Simulation summary

We ran rev-vdW-DF2 on the Langmuir–Hinshelwood reaction of Ta(CH3O)4N* with H* yielding Ta(CH3O)3N* and CH3OH* on N-terminated epsilon-TaN(10-11) (remark: this method missed its lab check; the saddle is only one stage's, and another may be higher; a lower path, on which other bonds change too, may exist; a much lower path may exist; DFT didn't follow the whole path) and found that its activation energy relative to the separately adsorbed reactants is 1.95 eV.

When the reaction Si3H8* + Cl* → SiH3SiH2SiH2* + HCl* on Ni-terminated δ-Ni2Si(100) (axes b < a < c) precovered with 5.7 Cl per nm² (supercell area of 1.05 nm²) is calculated with r2SCAN+rVV10//rev-vdW-DF2 (remark: the same calculation in rev-vdW-DF2 missed its lab check on clean surfaces' barriers; an adsorbed state may be short-lived; it may split as it lands; the barrier may be too high, as the path starts above the reactants' lowest state; the layer rearranges into a higher form than its reference, and a lower one may exist; close to its periodic image, so may depend on the cell's size), the activation energy relative to the separately adsorbed reactants is 1.78 eV.

When the elementary step CH3NC(CH3)O* + O* → CH3C(O)NCH2* + OH* on Ni(111) is calculated with rev-vdW-DF2 (remark: this method missed its lab check; the program warned about an electronic state), the activation energy relative to the separately adsorbed reactants is 1.40 eV.

We ran optB88-vdW//rev-vdW-DF2 on the elementary step RuHF4* + H* → RuF4* + H2* on Ru(0001) (remark: the same calculation in rev-vdW-DF2 missed its lab check; the saddle has no imaginary mode on a rigid slab) and found that its activation energy relative to the separately adsorbed reactants is 0.97 eV.

We ran optB88-vdW//rev-vdW-DF2 on the reaction Rh(hfac)(CO)2* + O* → Rh(hfac)(CO)* + CO2* on Rh(211) precovered with 5.6 O per nm² (1.78 nm² cell, hfac: hexafluoroacetylacetonate) (remark: the same calculation in rev-vdW-DF2 missed its lab check on clean surfaces' barriers; the layer rearranges into a higher form than its reference, and a lower one may exist; the barrier may be too high, as the path starts above the reactants' lowest state; the barrier may be too low, as DFT didn't follow the whole path) and found that its activation energy relative to the separately adsorbed reactants is 1.64 eV.

We ran rev-vdW-DF2 on the reaction Mo(CH2CHCH2)Cp(CO)2* + O* → Mo(cyclo[CCHCHCHCH])(CH2CHCH2)(CO)2* + OH* on Mo(321) precovered with 10.8 O per nm² (supercell area of 1.67 nm²) (remark: this method missed its lab check on clean surfaces' barriers; an adsorbed state may be short-lived; it may split as it lands) and found that its activation energy relative to the separately adsorbed reactants is 1.88 eV.

When the reaction IrF6* + Si* → IrF5* + SiF* on Si-terminated IrSi(011) (axes b < a < c) precovered with 7.6 Si per nm² (supercell area of 1.57 nm²) is calculated with r2SCAN+rVV10//rev-vdW-DF2 (remark: the same calculation in rev-vdW-DF2 missed its lab check on clean surfaces' barriers; the surface itself rearranges; an adsorbed state may be short-lived; it may split as it lands; only an estimate, as no saddle converged; the top lies below the separated reactants or products), the activation energy relative to the separately adsorbed reactants is -0.32 eV.

We ran optB88-vdW//rev-vdW-DF2 on the elementary step C2H4* + O* → CH2CH* + OH* on Ir(100) (remark: the same calculation in rev-vdW-DF2 missed its lab check) and found that its activation energy relative to the separately adsorbed reactants is 1.02 eV.

We ran optB88-vdW//rev-vdW-DF2 on the surface reaction Al(CH3CH(CH2)CH3)3F(ads) + IrF5(ads) → Al(CH3CH(CH2)CH3)2F(ads) + Ir(CH3CH(CH2)CH3)F5(ads) on IrAl(110) with Al/Ir termination (remark: the same calculation in rev-vdW-DF2 missed its lab check; a bond is so stretched that an adsorbate may be little more than its pieces; the barrier may be far too high, as the path may not begin at the reactant's lowest pose; the path may not begin at the reactant's pose; only an estimate, as no saddle converged) and found that its activation energy relative to the separately adsorbed reactants is 1.05 eV.

We ran rev-vdW-DF2 on the reaction HfNCl* + H* → HfN* + HCl* on Hf/N-terminated HfN(100) (remark: this method missed its lab check; freeing the products takes more than this barrier; the path's real top is probably higher; only an estimate, as no saddle converged; a reactant or product has no intact minimum) and found that its activation energy relative to the separately adsorbed reactants is 2.88 eV.

We ran optB88-vdW//rev-vdW-DF2 on the reaction Co(iPr-amd)* + H* → Co* + HiPr-amd* on Co/Si-terminated CoSi2(110) (HiPr-amd: N,N'-diisopropylacetamidine, iPr-amd: N,N'-diisopropylacetamidinate) (remark: the same calculation in rev-vdW-DF2 missed its lab check) and found that its activation energy relative to the separately adsorbed reactants is 1.07 eV.

When the reaction Ni(iPr-amd)* + H* → Ni* + HiPr-amd* on Al-terminated NiAl(100) (HiPr-amd: N,N'-diisopropylacetamidine, iPr-amd: N,N'-diisopropylacetamidinate) is calculated with rev-vdW-DF2 (remark: this method missed its lab check), the activation energy relative to the separately adsorbed reactants is 1.39 eV.

We ran rev-vdW-DF2 on the reaction SiI* + H* → HI* + Si* on Si/Ti-terminated Ti5Si3(0001) (remark: this method missed its lab check; the program warned about an electronic state; a much lower path may exist; the path's real top is probably higher; only an estimate, as no saddle converged) and found that its activation energy relative to the separately adsorbed reactants is 2.66 eV.

When the step SiH4* + F* → SiH3* + HF* on Mo5Si3(110) with Si termination is calculated with rev-vdW-DF2 (remark: this method missed its lab check; only an estimate, as no saddle converged), the activation energy relative to the separately adsorbed reactants is 1.38 eV.

When the reaction Ti(CH3)(NH2)Cp2* + H* → Ti(NH2)Cp2* + CH4* on N/Ti-terminated TiN(100) is calculated with RPBE//rev-vdW-DF2, the activation energy relative to the separately adsorbed reactants is 0.91 eV.

When MoO2Br2* + Si* ⟶ MoO2Br* + SiBr* on the mixed Mo-Si termination of tetragonal MoSi2(110) is calculated with rev-vdW-DF2 (remark: this method missed its lab check), the activation energy relative to the separately adsorbed reactants is 0.84 eV.

When c-[CCH2CH2CHCCHCH2CH]* + O* → c-[CCHCH2CHCCHCH2CH]* + OH* on Pt(111) is calculated with RPBE//rev-vdW-DF2, the activation energy relative to the separately adsorbed reactants is 1.44 eV.

When the reaction Al(N(CH3)2)* + H* → Al* + HN(CH3)2* on Al/Cu-terminated η2-CuAl(001) (axes b < c < a) is calculated with r2SCAN+rVV10//rev-vdW-DF2 (remark: the same calculation in rev-vdW-DF2 missed its lab check; the saddle is only one stage's, and another may be higher; a lower path, on which other bonds change too, may exist; DFT didn't follow the whole path), the activation energy relative to the separately adsorbed reactants is 1.69 eV.

When the Langmuir–Hinshelwood step Si3H8* + F* → SiH3SiH2SiH2* + HF* on Si-terminated ZrSi2(021) (axes c < a < b) is calculated with r2SCAN+rVV10//rev-vdW-DF2 (remark: the same calculation in rev-vdW-DF2 missed its lab check; an adsorbed state has a lower form, perhaps behind a barrier; a pose with a barely broken bond is lower; the path may rise further; a lower path, on which other bonds change too, may exist; only an estimate, as no saddle converged), the activation energy relative to the separately adsorbed reactants is 1.05 eV.

When the reaction AlI3* + CuCl* → AlClI3* + Cu* on Al/Cu-terminated θ-CuAl2(101) is calculated with RPBE//rev-vdW-DF2 (remark: the path's real top is probably higher; only an estimate, as no saddle converged; further bonds break past the saddle), the activation energy relative to the separately adsorbed reactants is 0.60 eV.

When amidine formation on Co(0001) via Me-amd(ad) + H2O(ad) → HMe-amd(ad) + OH(ad) (HMe-amd: N,N'-dimethylacetamidine, Me-amd: N,N'-dimethylacetamidinate) is calculated with optB88-vdW//rev-vdW-DF2 (remark: the same calculation in rev-vdW-DF2 missed its lab check), the activation energy relative to the separately adsorbed reactants is 0.29 eV.

When the reaction Si2H6* + Cl* → SiH3SiH2* + HCl* on Si-terminated MnP-type RhSi(011) (axes b < a < c) precovered with 8.8 Cl per nm² (supercell area of 1.58 nm²) is calculated with optB88-vdW//rev-vdW-DF2 (remark: the same calculation in rev-vdW-DF2 missed its lab check on clean surfaces' barriers; an adsorbed state may be short-lived; a lower minimum lies just before the saddle; DFT didn't follow the whole path), the activation energy relative to the separately adsorbed reactants is 0.97 eV.

We ran optB88-vdW//rev-vdW-DF2 on Ti(CH3)Cl3* + H* → TiCl3* + CH4* on Si-terminated C54-TiSi2(111) at a precoverage of 17.6 H/nm² (supercell area of 1.36 nm²) (remark: the same calculation in rev-vdW-DF2 missed its lab check on clean surfaces' barriers; the surface itself rearranges; the layer rearranges into a higher form than its reference, and a lower one may exist; it may split as it lands; the layer has a lower arrangement that the search missed; the barrier may be far too high, as the path may not begin at the reactant's lowest pose; the search may have missed a lower arrangement of the layer; may include a further rebuilding of the surface) and found that its activation energy relative to the separately adsorbed reactants is 1.43 eV.

When the reaction NH* + O* → OH* + N* on Al/Ru-terminated RuAl(110) is calculated with optB88-vdW//rev-vdW-DF2 (remark: the same calculation in rev-vdW-DF2 missed its lab check), the activation energy relative to the separately adsorbed reactants is 1.46 eV.

When the reaction MoBr4* + Si* → MoBr3* + SiBr* on Si-terminated Mo3Si(110) precovered with 8.9 Si per nm² (1.35 nm² cell) is calculated with RPBE//rev-vdW-DF2 (remark: an adsorbed state may be short-lived; only an estimate, as no saddle converged), the activation energy relative to the separately adsorbed reactants is 0.79 eV.

We ran r2SCAN+rVV10//rev-vdW-DF2 on the conversion of adsorbed Al(CH3)2 and adsorbed NiCl2 into adsorbed Al(CH3)2Cl and adsorbed NiCl on Al-terminated Ni2Al3(10-11) (remark: the same calculation in rev-vdW-DF2 missed its lab check; the saddle is only one stage's, and another may be higher; DFT didn't follow the whole path) and found that its activation energy relative to the separately adsorbed reactants is 0.22 eV.

When the reaction of surface-bound Mo(NH2)Cl5 with one hydrogen adatom that leaves Mo(NH2)Cl4 and HCl adsorbed on the Mo/N-terminated (001) face of beta-phase Mo2N is calculated with r2SCAN+rVV10//rev-vdW-DF2 (remark: the same calculation in rev-vdW-DF2 missed its lab check; may include the slab's own magnetism; a much lower path may exist; only an estimate, as no saddle converged), the activation energy relative to the separately adsorbed reactants is 1.41 eV.

When the reaction ZrCl4* + AlCl2* → AlCl3* + ZrCl3* on Al-terminated D023-ZrAl3(110) is calculated with RPBE//rev-vdW-DF2 (remark: close to its periodic image, so may depend on the cell's size), the activation energy relative to the separately adsorbed reactants is 0.68 eV.

We ran optB88-vdW//rev-vdW-DF2 on the reaction NH3* + O* → NH2* + OH* on Si-terminated HfSi(210) (axes b < c < a) (remark: the same calculation in rev-vdW-DF2 missed its lab check) and found that its activation energy relative to the separately adsorbed reactants is 1.37 eV.

When adsorbed Si2H6 reacting with adsorbed Cl to give adsorbed SiH3SiH2 plus adsorbed HCl on the Si-terminated (10-12) surface of TaSi2 precovered with 9.2 Cl per nm² (supercell area of 1.53 nm²) is calculated with RPBE//rev-vdW-DF2 (remark: the surface itself rearranges; the layer rearranges into a lower form than its reference; it may split as it lands; the layer rearranges into a higher form than its reference, and a lower one may exist; an adsorbed state may be short-lived; the layer has a lower arrangement that the search missed; the barrier may be too high, as the path starts above the reactants' lowest state; may include a further rebuilding of the surface; the layer is metastable), the activation energy relative to the separately adsorbed reactants is 3.52 eV.

When the reaction SiN(CH3)2* + H* → HN(CH3)2* + Si* on Ni/Si-terminated NiSi(010) (axes b < a < c) is calculated with optB88-vdW//rev-vdW-DF2 (remark: the same calculation in rev-vdW-DF2 missed its lab check; the saddle is only one stage's, and another may be higher; DFT didn't follow the whole path), the activation energy relative to the separately adsorbed reactants is 1.65 eV.

We ran rev-vdW-DF2 on the reaction Cu(hfac)(cod)* + O* → Cu(cyclo[CH2CH2CHCHCH2CHCHCH])(hfac)* + OH* on Cu(111) (cod: 1,5-cyclooctadiene, hfac: hexafluoroacetylacetonate) (remark: this method missed its lab check; a lower minimum lies just before the saddle) and found that its activation energy relative to the separately adsorbed reactants is 0.60 eV.